HgSb2 (space group I41/amd), (110) surface, 8.2 Å film by PET-OMat-S (machine-learned potential) → E_surf 0.04 J/m^2
CaMnF6 (space group C2/m, monoclinic) by DFT-HSE06 → mean atomic volume 16.0 Å^3/atom
Sn3Bi12S19Cl2 (space group P31m, trigonal), pair in the far arrangement by DFT (LDA) → calculated maximum gap around the Fermi energy 0.494 eV, calculated energy of the lowest unoccupied state relative to the highest occupied state 0.000 eV
La2Sc3 (space group R-3m, rhombohedral), (11-20) surface plane, 5.1 Å thick layer by DFT-HSE06 (remark: doubtful: it includes the strain energy of another functional's geometry) → E_surf 1.03 J/m^2
Cu2FeAlO4 (space group P-3m1, trigonal) by BEEF-vdW → magnetization M 0.55 μB per atom
Cr2FeGaN (space group P4/mmm, tetragonal), neutral iron antisite on the gallium site, pure-element reservoirs, 30-atom supercell by SevenNet-0 (machine-learned potential) → defect formation energy -0.08 eV
Ni5Pd3Au6Al2 (space group C2, monoclinic) by PET-OMat-S (machine-learned potential) → formation enthalpy -0.20 eV per atom
Zn3Ga2Sn3N8 (space group P-4, tetragonal) by r²SCAN+SOC → formation enthalpy -0.18 eV per atom